Compound & Symmetry & System & Method & Remark & Result \\
\hline
CsNO₂ & P3₁21 & Cl on the O site (Cl_O) & r2SCAN with HSE06 band edges & further charges may be stable & transition level above valence band (+1/0) 0.80 eV; transition level below conduction band (+1/0) 3.50 eV \\
CaGeO3 & I41/a & Li on Ca's site, site 8c at 0 0 0 & DD-RSH-CAM & - & transition level above valence band (+3/+2) 1.86 eV; transition level below conduction band (+3/+2) 4.54 eV; transition level above valence band (0/-1) 2.38 eV; transition level below conduction band (0/-1) 4.02 eV \\
Zr₃Sn₂Se₈ & C2/m & Zr-on-Sn antisite (Zr_Sn) & r2SCAN+rVV10 with HSE06 band edges & further charges may be stable & transition level above valence band (+2/+1) 0.89 eV; transition level below conduction band (+2/+1) 0.01 eV; transition level above valence band (+1/0) 0.90 eV; transition level below conduction band (+1/0) 0.00 eV \\
CdIn₂GeAs₄ & I-42m & Mg on the In site (Mg_In) & DFT-HSE06 & - & transition level above valence band (0/-1) 0.02 eV; transition level below conduction band (0/-1) 0.45 eV \\
YP₅O₁₄ & C2/c & Y vacancy (V_Y), Wyck. 4e, frac. coords [0, 0.47, 0.25] & DFT-HSE06 & further charges may be stable & transition level above valence band (+2/+1) 0.75 eV; transition level below conduction band (+2/+1) 6.75 eV; transition level above valence band (+1/0) 1.37 eV; transition level below conduction band (+1/0) 6.12 eV; transition level above valence band (0/-2) 2.40 eV; transition level below conduction band (0/-2) 5.09 eV \\
zinc blende ZnS & F-43m & Cl–vacancy complex (Cl_S–V_S) & DFT-HSE06 & - & transition level above valence band (+3/+1) 1.09 eV; transition level below conduction band (+3/+1) 2.28 eV \\
ordered Ga₀.₂₅Al₀.₇₅P & P-43m & P vacancy (V_P) & r2SCAN with HSE06 band edges & further charges may be stable & transition level above valence band (+3/+1) 0.40 eV; transition level below conduction band (+3/+1) 1.91 eV; transition level above valence band (+1/0) 1.55 eV; transition level below conduction band (+1/0) 0.77 eV; transition level above valence band (0/-1) 1.62 eV; transition level below conduction band (0/-1) 0.69 eV \\
C₆H₇BrO₃ & P2₁2₁2₁ & Cl on the O site (Cl_O) & DD-RSH-CAM & - & transition level above valence band (+1/0) 2.21 eV; transition level below conduction band (+1/0) 5.09 eV; transition level above valence band (0/-1) 3.47 eV; transition level below conduction band (0/-1) 3.83 eV \\
Sc₂Te₃ & Fddd & Sb on the Te site (Sb_Te), site multiplicity 32, Wyckoff letter h, frac. coords 0.12 0.37 0.54 & r2SCAN+rVV10 with HSE06 band edges & - & transition level above valence band (0/-1) 0.01 eV; transition level below conduction band (0/-1) 0.59 eV \\
monoclinic Y₄Al₂O₉ & - & Al vacancy (V_Al), Wyck. 4e, frac. coords [0.22, 0.18, 0.63] & r2SCAN with HSE06 band edges & further charges may be stable & transition level above valence band (+3/+2) 1.15 eV; transition level below conduction band (+3/+2) 4.88 eV; transition level above valence band (+2/+1) 1.36 eV; transition level below conduction band (+2/+1) 4.68 eV; transition level above valence band (+1/0) 1.97 eV; transition level below conduction band (+1/0) 4.06 eV \\
InGeTe₃ & R-3 & F on the Te site (F_Te) & DFT-HSE06 & - & transition level above valence band (+1/-1) 0.83 eV; transition level below conduction band (+1/-1) 0.32 eV \\
Cd2Sn2AsP3 & C2 & In on Cd's site & DFT-HSE06 & - & transition level above valence band (+1/0) 0.97 eV; transition level below conduction band (+1/0) 0.00 eV \\